Ag3BiO4 (space group P-43n)
functional: r2SCAN meta-GGA
mean Bader basin volume (Ag): 16.5 Å³
mean Bader basin volume (Bi): 18.0 Å³
mean Bader basin volume (O): 11.9 Å³

Ca3Mg2Zn2 (space group C2/m)
functional: r2SCAN meta-GGA
mean Bader basin volume (Ca): 17.5 Å³
mean Bader basin volume (Mg): 29.8 Å³
mean Bader basin volume (Zn): 38.6 Å³

Zr3NiGe3 (space group C2/m)
functional: r2SCAN meta-GGA
mean Bader basin volume (Zr): 15.3 Å³
mean Bader basin volume (Ni): 14.4 Å³
mean Bader basin volume (Ge): 20.6 Å³

CaPtZn (space group P63/mmc)
functional: r2SCAN meta-GGA
mean Bader basin volume (Ca): 13.5 Å³
mean Bader basin volume (Pt): 31.2 Å³
mean Bader basin volume (Zn): 17.5 Å³

La2Ga4Al3 (space group Cmce)
functional: r2SCAN meta-GGA
mean Bader basin volume (La): 22.9 Å³
mean Bader basin volume (Ga): 24.2 Å³
mean Bader basin volume (Al): 14.8 Å³

CH3LaO7S (space group P43)
functional: r2SCAN+rVV10
mean Bader basin volume (La): 17.7 Å³
mean Bader basin volume (H): 2.9 Å³
mean Bader basin volume (C): 6.3 Å³
mean Bader basin volume (S): 3.4 Å³
mean Bader basin volume (O): 15.0 Å³

BaFeF6 (space group R-3m)
functional: r2SCAN+U
mean Bader basin volume (Ba): 22.6 Å³
mean Bader basin volume (Fe): 6.4 Å³
mean Bader basin volume (F): 13.8 Å³

Ca2PdAl6 (space group P-3m1)
functional: r2SCAN meta-GGA
mean Bader basin volume (Ca): 14.1 Å³
mean Bader basin volume (Pd): 31.5 Å³
mean Bader basin volume (Al): 19.5 Å³

CaMnP2 (space group Pnma)
functional: r2SCAN meta-GGA
mean Bader basin volume (Ca): 13.6 Å³
mean Bader basin volume (Mn): 12.2 Å³
mean Bader basin volume (P): 25.3 Å³

Li3Tl(NO3)4 (space group R32)
functional: r2SCAN meta-GGA
mean Bader basin volume (Li): 3.4 Å³
mean Bader basin volume (Tl): 24.1 Å³
mean Bader basin volume (N): 5.6 Å³
mean Bader basin volume (O): 14.4 Å³

C18H18N4O8S2Zn (space group P-1)
functional: r2SCAN+rVV10
mean Bader basin volume (N): 14.2 Å³
mean Bader basin volume (H): 3.9 Å³
mean Bader basin volume (Zn): 9.1 Å³
mean Bader basin volume (C): 9.0 Å³
mean Bader basin volume (O): 17.0 Å³
mean Bader basin volume (S): 23.7 Å³

BaSr3Ca8 (space group Cm)
functional: r2SCAN meta-GGA
mean Bader basin volume (Ba): 45.6 Å³
mean Bader basin volume (Sr): 36.7 Å³
mean Bader basin volume (Ca): 51.6 Å³

Ba3AlF9 (space group Pnma)
functional: r2SCAN meta-GGA
mean Bader basin volume (Ba): 23.4 Å³
mean Bader basin volume (Al): 3.0 Å³
mean Bader basin volume (F): 14.9 Å³

TlYSe2 (space group R-3m)
functional: r2SCAN+rVV10
mean Bader basin volume (Tl): 30.4 Å³
mean Bader basin volume (Y): 15.3 Å³
mean Bader basin volume (Se): 34.3 Å³

V2OF7 (space group Pc)
functional: r2SCAN+U+rVV10
mean Bader basin volume (V): 6.4 Å³
mean Bader basin volume (O): 12.9 Å³
mean Bader basin volume (F): 12.7 Å³

Y3BiS6 (space group R-3)
functional: r2SCAN+rVV10
mean Bader basin volume (Y): 15.3 Å³
mean Bader basin volume (Bi): 20.9 Å³
mean Bader basin volume (S): 32.3 Å³